Calculated properties

r2SCAN predicts that CsO in Cmce (+2.25% uniaxial strain along [010], other dimensions held) has a mean NN distance of 2.236 Å, a shortest center-to-vertex distance in the O coordination polyhedron of 1.496 Å and a largest O–ligand distance in the first coordination shell of 1.496 Å.
r2SCAN predicts that VNi₂ in Cmcm (on the lattice of NbNi2) has a mean NN distance of 2.467 Å and an average distance from the V site to its 10 nearest neighbors of 2.589 Å.
HSE06 gives Li₂GeSe₃ in Imm2 (+2% biaxial strain in the (001) plane, other dimensions held) a mean NN distance of 2.413 Å, a shortest center-to-vertex distance in the Se coordination polyhedron of 2.311 Å and a largest Se–ligand distance in the first coordination shell of 2.689 Å.
HSE06 gives MgS in P4₂/mnm (on the lattice of MgSe) a mean NN distance of 2.569 Å and an average distance from the S site to its 4 nearest neighbors of 2.571 Å.